First-principles data

Calculations on the reaction O-GaEt2* + NH3 → O-GaEt(NH2)* + C2H6 (co-reactant's ligand exchange; following O-H* + GaEt3 → O-GaEt2* + C2H6; the grafted Ga is bonded to one O and one OH of the surface) on α-cristobalite SiO2(101) terminated by 4.9 non-geminal single silanol groups per nm² (1.63 nm² cell) with r2SCAN+rVV10 yield a new Ga-N bond length in the product of 1.82 Å and a new H-O bond length in the product of 0.99 Å.
With r2SCAN+rVV10, we obtain for the reaction GaH(g) + NH2* → NH(GaH2)* (insertion in a surface bond) at a surface Al atom on otherwise H-covered AlN(0001) (H on three top atoms in four, a neighbouring Al bears H, 1.00 nm² cell) (remark: the surface rearranged as it relaxed) a new Ga-N bond length in the product of 1.83 Å and a new Ga-H bond length in the product of 1.52 Å.
Calculations on the reaction OH* + N2H4 → NHNH2* + H2O (surface group's replacement) on a-InGaZnO4 surface with an areal OH density of 6.9 × 10¹⁴ cm⁻² (1.16 nm² cell) with r2SCAN+rVV10 (remark: one patch of a glass that a learned potential made) yield a newly formed Ga–N bond distance in the final state of 1.88 Å.
Calculations on the reaction N-GaEt2* + NH3 → N-GaEt(NH2)* + C2H6 (co-reactant's ligand exchange; following N-H* + GaEt3 → N-GaEt2* + C2H6; the grafted Ga is bonded to one N and one NH2 of the surface) on β-Si3N4(0001) with 6.0 NH2 and 6.0 NH per nm² (1.50 nm² cell) with r2SCAN+rVV10 yield a new Ga-N bond length in the product of 1.89 Å and a new H-N bond length in the product of 1.02 Å.